DFT results

Formula, Case, Method, Remark, Result
amorphous In-Zn oxide (In:Zn = 1:2), "Zn atom (neighbours O at 1.95, 1.96 and 1.98 Å; nearest metal Zn at 2.64 Å; 2.03 Å from the defect) at an O vacancy holding one H (charge 0; as H on metal; the missing O was bonded to 1 In and 3 Zn; nearest metals Zn at 2.0 Å, Zn at 2.3 Å, Zn at 2.3 Å, In at 2.4 Å and Zn at 2.7 Å)", r²SCAN, a learned potential made the glass; it may ionize in a larger cell; this form is never the stable one in HSE06, s contribution to the local spin moment in the PAW sphere 0.048 electrons; p spin population ρ_p inside the atom's PAW sphere 0.049 electrons; d spin density integrated over the atom's PAW sphere 0.012 electrons
amorphous In-Ga-Zn oxide (In:Ga:Zn = 2:1:2), "O atom (neighbours Zn at 1.93 Å (which has 4 O), In at 2.04 Å (5 O), In at 2.20 Å (6 O)), defect-free, quenched sample 6, 1 eV broadening, energy scale calibrated to ZnO's measured peak", r2SCAN with half a core hole, not checked against measurements; a learned potential made the glass, "O K-edge XANES peak height (absolute cross section, peak 1 of 4) 1.00 Mb; O K-edge absorption cross section at the 2nd of 4 peaks 0.67 Mb; σ_peak (O K-edge XAS, peak 3 of 4) 0.50 Mb; O K-edge absorption cross section at the 4th of 4 peaks 0.48 Mb"